| formula | space group | system | functional | remark | result |
|---|---|---|---|---|---|
| PbMn2Br6 | C2/m, #12 | ultrathin sheet, thickness of 2 layers | rVV10 | - | theoretical band gap 1.6 eV |
| Mo3VSeTe7 | P3m1, #156 | As on the Te site (site 6 of 7), sublattice concentration 1/21 | rVV10 | doubtful: the moment doesn't fit the electron count, so bands are partly filled on this k-mesh | net spin moment of the cell 2.867 μB; largest spin moment on one atom 0.874 μB |
| TiCl2 | Fmm2 | sheet, 4 layers | HSE06+D3 | - | mean distance to the nearest neighbour 2.436 Å; height between the outermost atoms 22.55 Å; mean spacing of the layers 6.467 Å |
| La4Rh4InGa | C2/m | - | SOGGA | doubtful: it includes the strain energy of another functional's geometry | formation energy -0.7 eV per atom |
| Sr4HgPb2 | R-3m, #166 | (10-11) surface, 9.6 Å slab | r²SCAN+rVV10 | doubtful: it includes the strain energy of another functional's geometry | surface energy 0.8 J/m² |
| NbMo | P4/nmm, #129 | (100) surface, 9.0 Å slab | WC | doubtful: it includes the strain energy of another functional's geometry | surface energy 2.7 J/m² |
| MgMoF5 | C2/c, #15 | neutral vacancy on the F sublattice (site 3 of 3), 28 atoms per supercell, pure elements as reference | DFT-HSE06 | not the ground state; doubtful: it includes the strain energy of another functional's geometry | formation energy 5.7 eV |
| ZrGe3 | Cmcm | (001) surface, 11.5 Å film | DFT-HSE06 | - | theoretical band gap 0.0 eV |
| Ba2LaTaO6 | R-3, #148 | Zr on the La site, sublattice concentration 1/4 | DFT-r2SCAN | doubtful | net spin moment of the cell 0.333 μB; largest spin moment on one atom 0.062 μB |
| Ti3GeN | Cmcm | neutral Ti vacancy (15-fold site), 30-atom cell | DFT-r2SCAN | - | largest shift of a host atom 0.140 Å |
| TiMoPd6 | Pmm2, #25 | neutral antisite Mo on the Ti sublattice, calculated in a cell of 32 atoms | DFT-PBEsol | - | density of states within about 0.4 eV of the Fermi level 0.703 states/eV per atom |
| HfZrSn2S8 | - | (100)-oriented film, thickness ≈ 12 Å, Te substituted for the outermost S | optB88-vdW | - | work function 5.3 eV |
| NbMoCr3C2 | Cm, #8 | - | DFT-PBEsol | - | density of states within about 0.4 eV of the Fermi level 0.681 states/eV per atom; shear modulus (Hill average) 139.3 GPa; Young's modulus (Hill average) 363.2 GPa; highest zone-centre vibration of the computed cell 607.0 cm⁻¹; energy of mixing from Mo2Cr3C2 and Nb2Cr3C2 in the C2/m structure 4.195 meV/atom; Poisson's ratio (Hill average) 0.303 |
| K3V5O14 | P31m, #157 | N on the O site (site 1 of 4), sublattice concentration 1/28 | DFT-HSE06 | doubtful | theoretical widest gap near the Fermi level 1.662 eV |
| Zr6PdBi2 | P31m, #157 | neutral vacancy on the Zr sublattice (13-fold site), 27 atoms per supercell, pure elements as reference | DFT-PBEsol | - | formation energy 2.4 eV |
| Mg7TiH16 | Fm-3m, #225 | neutral antisite Ti on the Mg sublattice (site 2 of 2), calculated in a cell of 24 atoms | TPSS | - | density of states within about 0.4 eV of the Fermi level 0.129 states/eV per atom; net spin moment of the cell 2.149 μB; largest spin moment on one atom 0.716 μB |
| Mn5Si3-type Zr5Si3 | P63/mcm | - | r²SCAN+SOC | - | density of states within about 0.4 eV of the Fermi level 0.479 states/eV per atom |
| Zn3HgSSeTe2 | Fmm2 | - | PET-OMat-S (machine-learned potential) | - | transverse speed of sound in a polycrystal 1.942 km/s; elastic Debye temperature 214.5 K |
| Ba2CuGa3Ge4 | C222, #21 | In on the Ga site (4-fold site), sublattice concentration 1/9 | DFT-r2SCAN | - | lattice constant c 10.24 Å; mean distance from the doped site to its 4 nearest neighbours 2.742 Å; change in volume per atom 1.322 % |
| Zr2AuGe2 | P4/mbm, #127 | - | DFT-r2SCAN | - | lattice constant a 6.867 Å; lattice constant c 3.904 Å; density 9.466 g/cm³; mean distance to the nearest neighbour 2.613 Å; shortest distance between two atoms 2.458 Å |
| Mg2PdNi | P4/mmm, #123 | Cd on the Mg site, sublattice concentration 1/16 | DFT-r2SCAN | - | density of states within about 0.4 eV of the Fermi level 0.356 states/eV per atom |
| Sc3RuPt2 | P4/mmm, #123 | neutral antisite Ru on the Pt sublattice, calculated in a cell of 24 atoms | DFT-r2SCAN | - | mean outward shift of the defect site's first shell of neighbours -0.016 Å; largest shift of a host atom 0.036 Å |
| Sc3AgAl3Ge2 | P-62m, #189 | (10-10) surface, 5.8 Å slab | DFT-HSE06 | doubtful: it includes the strain energy of another functional's geometry | surface energy 1.2 J/m² |
| Ti7Co6 | R-3m, #166 | (10-11) surface, 4.2 Å slab | DFT-r2SCAN | doubtful | surface energy 2.6 J/m² |